Calculated properties

Calculations on N on O's site next to N on O's site in monoclinic ZrO2 [P21/c] (charge +1, spin 1/2, on the O site with 3 Zr at a mean 2.09 Å and the O site with 3 Zr at a mean 2.09 Å, about C1 symmetry, nucleus: Zr with 6 O at 2.09 to 2.27 Å and 1 N at 2.22 Å, 3.03 Å from the atom with the most spin) with PBEsol on HSE06 geometries yield an e²qQ/h (⁹¹Zr) of -29.3 MHz and a Voronoi atomic spin population ρ of 0.041 electrons.